Computed values

A Zn atom (bonded to 5 O at 1.99 to 2.29 Å) in amorphous In-Zn-O with In:Zn = 1:2 (no defects, quench #6) was studied in DFT (r2SCAN) (remark: such values missed their lab check; a learned potential made the glass; the sign means little, as η is near 1), where its ⁶⁷Zn NQCC (C_Q) equals 12.6 MHz and its quadrupolar asymmetry parameter ηQ equals 0.90.
Within LAK on r²SCAN geometries, a Zn atom (bonded to 5 O; 3.74 Å from the defect) at an O vacancy (charge 0; the missing O was bonded to 4 In; nearest metals In at 2.0 Å, In at 2.1 Å, In at 2.2 Å, In at 2.6 Å and Ga at 3.5 Å) in amorphous In-Ga-Zn oxide (In:Ga:Zn = 3:1:2) (remark: such values missed their lab check; a learned potential made the glass; includes a lasting rearrangement of the glass) is found to have a ⁶⁷Zn NQCC (C_Q) of 17.9 MHz.